Computed values

[PBEsol] ordered Ge1.5Si1.5N4 (C2, No. 5), +0.8% biaxial strain in the (001) plane: electron effective mass m* = 0.36 m₀
[TASK] HfZrPb2O6 (P4mm, No. 99): electron effective mass m* = 0.35 m₀
[r2SCAN] HfZr2TiO8 (C222), -2% uniaxial strain along [100]: electron effective mass m* = 0.95 m₀
[BLYP] cubic perovskite SnPbO3, at 9 GPa: electron effective mass m* = 0.24 m₀
[PBEsol] VAg3O4 (C2/c, No. 15), -2.25% biaxial strain in the (001) plane: electron effective mass m* = 1.19 m₀
[PBEsol+D3(BJ)] AlGa2As2P (I-4m2, No. 119) (remark: doubtful): electron effective mass m* = 0.37 m₀
[AM05] ZrHfSr2O6 (P4/mmm, No. 123): electron effective mass m* = 0.49 m₀
[LAK] V4BiLiO12 (P-1, No. 2), at 2.5 GPa (remark: doubtful): electron effective mass m* = 2.95 m₀